DFT results

crystal  space group  system  theory  remark  result
baddeleyite-type HfO2  -  Fe_Hf defect, net magnetization 5 μB (q = -1), 4 μB (q = -2)  HSE06 hybrid DFT  the host also self-traps holes; such barriers missed their lab check, and real ones can be far lower  classical barrier to hole trapping by the defect in charge state -2, from configuration-coordinate curves 2.01 eV; Marcus hole-capture barrier, q = -2 1.82 eV
clean Ir(111)  -  surface Ir atom (bonded to H and 9 Ir, and to Si of the adsorbate; 0.2 Å above the adsorbate-free surface's top heavy atom; one of 3 alike) beside reacted SiH4 (split into SiH (on Ir) and 3 × H (on Ir)), adsorbed at a surface density of 0.98 × 10¹⁴ per cm²  RPBE ΔSCF on r2SCAN+rVV10 geometries  its lab check passed, but had no case like this; other products may be lower  Ir 4f7/2 binding energy (referenced to the Fermi level, calibrated to one measured line) 60.77 eV; Ir 4f7/2 BE shift from the substrate signal -0.04 eV
oxygen vacancy near the a-Al2O3/a-InGaZnO4 interface  -  1.4 Å into the amorphous Al2O3 from interface 2, total charge +1, reaction: H in the O vacancy → the vacancy + H on a nearby anion  r2SCAN meta-GGA  one path at one site in one model; the products have a lower arrangement; not checked against measurements  reverse barrier 1.14 eV; reaction energy, ΔE 1.38 eV
S substituting for Ni at the coincidence interface of NiAl(110) with bcc Ta(110)  -  Γ = 1/0.70 atoms/nm², 2:3 interface supercell, twisted by 0°, Ta lattice strained 0.1% and 0.1%  r2SCAN meta-GGA  not checked against measurements; an idealized interface, with no sites tried inside the Ta; the conductor would break within itself first  free-surface segregation energy from a substitutional site in bulk NiAl (negative if bound), solute on the NiAl fracture surface -3.53 eV
attack of H2SO4(aq) that breaks the Si–N bond of Si(OH)3-NH2 (a cluster representing silicon nitride)  -  extra explicit H2O: 3, etchant: 1 mol/L, preassociated, mechanism: associative  ωB97M-V/C-PCM//B3LYP-D4  this method missed its lab check; ωB97M-V's Si-N barriers are far below those from measured etch rates  largest free energy barrier at 25 °C measured from the reactants or any preceding minimum 15.3 kJ/mol; log10 of the reaction rate per bond in 1/s from the Eyring equation at 25 °C with the preassociated etchant complex at 1 M 10.1
gas-phase dissociative electron attachment e⁻ + SiI(OMe) → Si(OMe)⁻ + I  -  -  CCSD(T)//ωB97X-D3(BJ)  not checked against measurements  0 K thermochemical limit for the reaction 2.62 eV
CoSi2  Fm-3m  fluorite-type structure, in tension along [110], other stresses relaxed  RPBE  the same calculation in r2SCAN missed its lab check; in r2SCAN an instability sets in before the peak; the crystal gives way abruptly  ideal tensile strength (first maximum of the true stress) 23.3 GPa
clean TiN(100) surface  -  ordered monolayer of the thiol C11H24OS (R-SH → RS* + ½ H2, R = 11-hydroxyundecyl), areal density 4.48 nm⁻², 2-molecule supercell  rev-vdW-DF2  this kind of calculation missed its lab check; such changes were mostly too negative  work function shift relative to the uncoated surface 0.87 eV